Crystal; Space group; System; Functional; Remark; Result
tetragonal Ag₁₂Ga₃Sn; P4/mmm, no. 123; Pb-for-Ga substitution (site 2 of 2), 1 in 6; HSE12s; doubtful: it relaxed to a cell whose proportions differ from the given one's by over 8%; average DOS within approximately ±0.4 eV of the Fermi level 0.245 states/eV per atom
CaCl₂; -; thin film exposing the (101) face, about 14 Å thick; HISS; -; IP 8.76 eV
tetragonal ordered InP₀.₄As₀.₆ (100) surface; I4̄m2, no. 119; 6.4 Å film; LDA; doubtful: it includes the strain energy of another functional's geometry; specific surface energy 0.73 J/m²
Rb2MgZnF6; P4/mmm; -; LDA; -; "theoretical width of the largest electronic gap close to EF 4.916 eV; theoretical energy gap between occupied and unoccupied states 4.916 eV"